- BaHBrCl (#6), at p = 2 GPa: PBEsol calculated band gap 5.1 eV
- CaTiO3 (#148): r²SCAN formation energy -3.4 eV per atom [experiment: CaTiO3 (Pnma): formation enthalpy = -3.4422 eV/atom (298 K)]
- KBaSeBr (P4/mmm): r²SCAN volume 36 Å³ per atom
- Ge2As2Te5 (P-3m1), -2.25% uniaxial strain along [11-20]: rVV10 lowest optical phonon at the zone centre (negative if imaginary) -78.01 cm⁻¹
- epsilon-Fe: PBEsol lattice constant a 2.429 Å, lattice constant c 3.841 Å, density 9.450 g/cm³, mean distance to the nearest neighbour 2.378 Å, mean distance from Fe to its 12 nearest neighbours 2.404 Å [experiment: Fe (Im-3m): density = 7.86 g/cm³ (pure)]
- MgCdZnSe3 (P3m1): PBEsol+D3(BJ) mean electron effective mass 0.10 electron masses
- Cu2CdSiS2Se2 (#42), at p = 0.5 GPa: HSE06 lowest optical phonon at the zone centre (negative if imaginary) 54.01 cm⁻¹
- InGa5Te3Se3 (#8), uniaxially strained by +2% along [010], zero transverse strain: rVV10 (remark: without LO-TO splitting) highest zone-center phonon frequency 264 cm⁻¹
- K2Cd2OSe2 (C2/m): sX-LDA calculated band gap 2.1 eV
- SrLaZnNbO6 (P1): PBEsol (remark: doubtful) mean electron effective mass 2.30 electron masses
- BeCu2SnSe4 (#121), fixed BeCu2SnS4 cell: PBEsol (remark: without LO-TO splitting) highest zone-center phonon frequency 683 cm⁻¹
- ordered LiIn0.5Al0.5Se2 (#82): PET-OMat-S (machine-learned potential) bulk modulus 34 GPa